Ca3Au8Si3 (space group P-1), neutral silicon vacancy (5-fold site), calculated in a cell of 28 atoms by HSE06 → electronic density of states near the Fermi level (within about 0.4 eV) 0.282 states/eV per atom
Rh3BSn (space group I4/mcm) by optB88-vdW → electronic density of states near the Fermi level (within about 0.4 eV) 0.506 states/eV per atom